First-principles data

U-Pt-Sn compound UPt4Sn (F-43m)
functional: PBEsol
density: 17.57 g/cm³
mean distance to the nearest neighbour: 2.822 Å
lattice constant a: 7.547 Å
mean distance from Pt to its 6 nearest neighbours: 2.668 Å

tantalum gallium carbide (Ta2GaC) (R3m)
functional: PBEsol+SOC
density of states within about 0.4 eV of the Fermi level: 0.318 states/eV per atom

MnRb2Br2Cl2 (I4/mmm), 1 + 1 superlattice
functional: r2SCAN
remark: not the ground state
hole mass (harmonic mean over directions): 0.635 m_e
shear modulus (Hill average): 9.72 GPa
Young's modulus (Hill average): 25.38 GPa
elastic constant C11: 41.81 GPa
elastic constant C12: 14.20 GPa
elastic constant C13: 11.70 GPa

tantalum molybdenum vanadium carbide (TaMoV2C2) (Pm)
functional: AM05
remark: doubtful: it includes the strain energy of another functional's geometry
formation energy: -0.5 eV/atom

ZrGe (Pnma)
functional: PBEsol
volume: 18 Å³/atom

strontium vanadium oxide (Sr2VO3) (P-3m1)
functional: MACE-MPA-0 (machine-learned potential)
remark: not the ground state
elastic constant C44: 80.56 GPa
highest zone-centre vibration of the computed cell: 432.5 cm⁻¹
Poisson's ratio (Hill average): 0.235
longitudinal speed of sound in a polycrystal: 6.267 km/s
transverse speed of sound in a polycrystal: 3.688 km/s
elastic Debye temperature: 496.3 K

Ag2AlGaO4 (P-3m1), 3 + 3 superlattice
functional: PBEsol
formation energy: -1.7 eV/atom

Ca-Au-Ga compound CaAu3Ga (I4mm)
functional: MACE-MPA-0 (machine-learned potential)
formation energy: -0.5 eV/atom